First-principles data

formula  case  functional  remark  initial-state adsorption energy ΔE_ads (negative if energetically favourable) [eV]  energy of reaction ΔEr (reactants and products both separated) [eV]  E(separated products) − E(separated reactants) at the best site found [eV]  energy change on going from infinitely separated reactants to surface-bound products, before any desorb [eV]  volatile by-product desorption energy [eV]
α-cristobalite SiO2(101) slab with 4.9 single Si–OH groups per square nanometer of surface  reaction O-Ge(OMe)3* + H2O → O-Ge(OH)(OMe)2* + MeOH (co-reactant's ligand exchange; following O-H* + Ge(OMe)4 → O-Ge(OMe)3* + MeOH; the grafted Ge is bonded to one O of the surface), cell area 1.63 nm²  r²SCAN+rVV10  not checked against measurements  -0.78  0.13  0.04  -0.67  0.80